Calculated properties

When Al₃Sc(111)/WC-type TaN(0001) CSL heterointerface (N-terminated TaN) with interstitial C (A = 0.87 nm² per solute, coincidence lattice of 1:4 surface meshes, azimuthal rotation 0°, TaN strained by -1.6% and -1.6%) is calculated with RPBE (remark: the same calculation in r2SCAN missed its lab check; an idealized interface, with no sites tried inside the TaN; the conductor would break within itself first; the fracture surfaces are metastable), the free-surface minus interface segregation energy per solute atom (Rice-Wang, negative = embrittling), with the solute on the Al₃Sc fracture surface is -0.50 eV.

We ran RPBE on W substituting for Al at the Σ5 (210)[001] symmetric tilt grain boundary in NiAl with the CsCl structure (0.73 nm² per solute atom) (remark: not checked against measurements) and found that its Rice-Wang embrittlement energy per solute atom, signed negative for embrittlers and positive for cohesion enhancers, solute at its lowest-energy site on either fracture surface is 0.42 eV.

When sigma-5 (310)[001] symmetric tilt grain boundary in fcc Al with F impurity (1.01 nm² per solute atom) is calculated with DFT-r2SCAN (remark: only its sign was checked against measurements), the Rice-Wang embrittlement energy per solute atom, signed negative for embrittlers and positive for cohesion enhancers, solute at its lowest-energy site on either fracture surface is -1.38 eV and the segregation-induced change in ideal work of fracture per unit area, solute at its most stable site on either fracture surface is -0.22 J m⁻².

We ran DFT-r2SCAN on Si at the Σ7 (321)[-111] symmetric tilt grain boundary in bcc W (one solute atom per 0.94 nm²) (remark: only its sign was checked against measurements) and found that its Rice-Wang change in work of separation per solute atom, solute left in its as-cleaved position (negative if embrittling) is -0.21 eV and its Δ(2γ_int), solute left at its as-cleaved site is -0.04 J m⁻².

We ran RPBE on W at the coincidence interface of Ir(111) with bcc Ta(110) (one solute atom per 0.77 nm², matched at 6:5 surface cells, rotated by 19.5°, Ta strained by 0.8% and -1.3%) (remark: the same calculation in r2SCAN missed its lab check; an idealized interface, with no sites tried inside the Ta; the conductor would break within itself first) and found that its Rice-Wang change in work of separation per solute atom, solute on the Ta fracture surface (negative if embrittling) is 2.75 eV.

We ran DFT-PBEsol on Si-site Ru at the symmetric tilt grain boundary with (114) boundary plane and [11̄0] tilt axis in C11b WSi₂ (0.82 nm² per solute atom) (remark: not checked against measurements; the fracture surfaces are metastable) and found that its Rice-Wang change in work of separation per solute atom, solute left in its as-cleaved position (negative if embrittling) is 1.24 eV.

We ran RPBE on sigma-5 (310)[001] symmetric tilt grain boundary in fcc Cu with Ca impurity (0.81 nm² per solute atom) (remark: only its sign in r2SCAN was checked against measurements) and found that its Rice-Wang change in work of separation per solute atom, solute left in its as-cleaved position (negative if embrittling) is -0.34 eV.

When Be at the Σ5 symmetric tilt grain boundary with [001] tilt axis and (210) GB plane in bcc Mo (0.89 nm² per solute atom) is calculated with RPBE (remark: only its sign in r2SCAN was checked against measurements), the Rice-Wang embrittlement energy per solute atom, signed negative for embrittlers and positive for cohesion enhancers, solute at its lowest-energy site on either fracture surface is 0.11 eV.

When Mo segregated at the Σ9 (114)[11̄0] symmetric tilt grain boundary in fcc Rh (1.23 nm² per solute atom) is calculated with DFT-PBEsol (remark: only its sign in r2SCAN was checked against measurements; the fracture surfaces are metastable), the Rice-Wang embrittlement energy per solute atom, signed negative for embrittlers and positive for cohesion enhancers, solute at its lowest-energy site on either fracture surface is -0.26 eV.

When Ti at the coincidence interface of Mo(110) with Ti(0001) (one solute atom per 1.05 nm², matched at 15:14 surface cells, rotated by 0.4°, Ti strained by 1.4% and -0.6%) is calculated with RPBE (remark: the same calculation in r2SCAN missed its lab check; an idealized interface, with no sites tried inside the Ti; the partner has distorted; a lower, rearranged form isn't counted; the host has moments that may be an artifact), the Rice-Wang change in work of separation per solute atom, solute on the Mo fracture surface (negative if embrittling) is -0.24 eV.

When Cl substituting for Si at the coincidence interface of C54 TiSi2(001) with bcc Ta(110) (one solute atom per 1.18 nm², matched at 6:15 surface cells, rotated by 10.7°, Ta strained by 1.6% and 0.2%, with a the shortest axis and c the longest) is calculated with RPBE (remark: the same calculation in r2SCAN missed its lab check; an idealized interface, with no sites tried inside the Ta; the conductor would break within itself first), the Rice-Wang change in work of separation per solute atom, solute on the Ta fracture surface (negative if embrittling) is -3.19 eV.

We ran DFT-PBEsol on S at the Σ11 (113)[1-10] symmetric tilt grain boundary in fcc Ag (one solute atom per 0.70 nm²) (remark: only its sign in r2SCAN was checked against measurements) and found that its Rice-Wang embrittlement energy per solute atom, signed negative for embrittlers and positive for cohesion enhancers, solute at its lowest-energy site on either fracture surface is -1.28 eV.

When In at the Σ7 (0001) twist grain boundary in hcp Ru (one solute atom per 1.33 nm²) is calculated with DFT-PBEsol (remark: only its sign in r2SCAN was checked against measurements), the Rice-Wang embrittlement energy per solute atom, signed negative for embrittlers and positive for cohesion enhancers, solute at its lowest-energy site on either fracture surface is -1.76 eV.

When IrAl (CsCl prototype), Σ3 (112)[11̄0] symmetric tilt grain boundary, Ta on Al site (0.88 nm² per solute atom) is calculated with RPBE (remark: not checked against measurements), the Rice-Wang change in work of separation per solute atom, solute left in its as-cleaved position (negative if embrittling) is 0.29 eV.

We ran DFT-r2SCAN on substitutional Mn on the Si sublattice at the Σ5 (310)/[001] STGB in fluorite NiSi₂ (0.92 nm² per solute atom) (remark: not checked against measurements; may depend strongly on the coverage; the fracture surfaces are metastable; the cut leaves faces that lie above the crystal's plain ones) and found that its Rice-Wang embrittlement energy per solute atom, signed negative for embrittlers and positive for cohesion enhancers, solute at its lowest-energy site on either fracture surface is 0.17 eV, its segregation-induced change in ideal work of fracture per unit area, solute at its most stable site on either fracture surface is 0.03 J m⁻² and its E(solute at its most stable site on either fracture surface) − E(solute substituted in bulk NiSi₂) is 0.20 eV.

We ran r2SCAN+rVV10 on Al_Mo substitution at the coincidence-site-lattice interface between tetragonal MoSi₂(110) and a graphene bilayer (solute coverage of one atom per 0.71 nm², surface unit cells matched 4:13, relative rotation 13.9°, 2.1% and 1.8% strain on graphene) (remark: the same calculation in r2SCAN missed its lab check; an idealized interface, with no sites tried inside the graphene) and found that its free-surface minus interface segregation energy per solute atom (Rice-Wang, negative = embrittling), with the solute on the MoSi₂ fracture surface is -0.20 eV and its ΔW_sep (solute on the MoSi₂ fracture surface) is -0.05 J m⁻².

We ran RPBE on Ru_Co at the Si-terminated CoSi₂(111)/N-terminated WC-type TaN(0001) coincidence interface (A = 0.86 nm² per solute, coincidence lattice of 7:12 surface meshes, azimuthal rotation 10.9°, TaN strained by -2.2% and -2.2%) (remark: the same calculation in r2SCAN missed its lab check; an idealized interface, with no sites tried inside the TaN; a lower structure may exist; the clean interface may be only metastable; the conductor would break within itself first; the fracture surfaces are metastable) and found that its free-surface minus interface segregation energy per solute atom (Rice-Wang, negative = embrittling), with the solute on the CoSi₂ fracture surface is 0.60 eV.

When NiSi (MnP prototype), (101) twin boundary, O interstitial (1.01 nm² per solute atom) is calculated with RPBE (remark: not checked against measurements; the fracture surfaces are metastable), the Rice-Wang change in work of separation per solute atom, solute left in its as-cleaved position (negative if embrittling) is -0.42 eV.

We ran DFT-r2SCAN on Ta replacing Si at the coincidence heterointerface of the tetragonal polymorph of MoSi₂, (110) face, and the Ti-terminated (111) face of TiN (A = 0.71 nm² per solute, coincidence lattice of 4:9 surface meshes, azimuthal rotation 0.1°, TiN strained by 0.9% and 0.6%) (remark: this method missed its lab check; an idealized interface, with no sites tried inside the TiN; the conductor would break within itself first) and found that its free-surface minus interface segregation energy per solute atom (Rice-Wang, negative = embrittling), with the solute on the TiN fracture surface is 1.98 eV and its ΔW_sep (solute on the TiN fracture surface) is 0.45 J m⁻².

We ran DFT-r2SCAN on Zn substituting for Al at the Σ5 (310)[001] symmetric tilt grain boundary in RhAl with the CsCl structure (0.84 nm² per solute atom) (remark: not checked against measurements) and found that its Rice-Wang embrittlement energy per solute atom, signed negative for embrittlers and positive for cohesion enhancers, solute at its lowest-energy site on either fracture surface is -0.03 eV, its segregation-induced change in ideal work of fracture per unit area, solute at its most stable site on either fracture surface is -0.01 J m⁻² and its E(solute at its most stable site on either fracture surface) − E(solute substituted in bulk RhAl) is -0.14 eV.

When Br segregant at the N-terminated Cu(111)/TiN(111) coincidence interface (A = 0.66 nm² per solute, coincidence lattice of 4:3 surface meshes, azimuthal rotation 30°, TiN strained by -2.4% and -2.4%) is calculated with DFT-r2SCAN (remark: this method missed its lab check; an idealized interface, with no sites tried inside the TiN), the free-surface minus interface segregation energy per solute atom (Rice-Wang, negative = embrittling), with the solute on the TiN fracture surface is -3.94 eV and the ΔW_sep (solute on the TiN fracture surface) is -0.95 J m⁻².

We ran DFT-r2SCAN on interstitial hydrogen (H) at the coincident interface between Ti(0001) and tetragonal MoSi₂(110) (one solute atom per 0.71 nm², with Ti strained 2.8% and 2.5% to fit a 4:9 surface-cell match at 0.1° rotation) (remark: this method missed its lab check; an idealized interface, with no sites tried inside the Ti; the conductor would break within itself first) and found that its free-surface minus interface segregation energy per solute atom (Rice-Wang, negative = embrittling), with the solute on the MoSi₂ fracture surface is 0.50 eV and its ΔW_sep (solute on the MoSi₂ fracture surface) is 0.11 J m⁻².

When Ge segregant at the Ti-terminated Ir(111)/TiN(111) coincidence interface (A = 1.02 nm² per solute, coincidence lattice of 16:13 surface meshes, azimuthal rotation 13.9°, TiN strained by 0.8% and 0.8%) is calculated with RPBE (remark: the same calculation in r2SCAN missed its lab check; an idealized interface, with no sites tried inside the TiN; the conductor would break within itself first), the Rice-Wang change in work of separation per solute atom, solute on the Ir fracture surface (negative if embrittling) is -1.54 eV.

When Ti substituting for Co at the coincidence interface of Si-terminated CoSi2(111) with Ti(0001) (one solute atom per 0.86 nm², with Ti strained -2.2% and -2.2% to fit a 7:12 surface-cell match at 10.9° rotation) is calculated with RPBE (remark: the same calculation in r2SCAN missed its lab check; an idealized interface, with no sites tried inside the Ti; the partner has distorted; the interface was relaxed in a higher electronic state; the conductor would break within itself first), the free-surface minus interface segregation energy per solute atom (Rice-Wang, negative = embrittling), with the solute on the CoSi₂ fracture surface is -0.23 eV.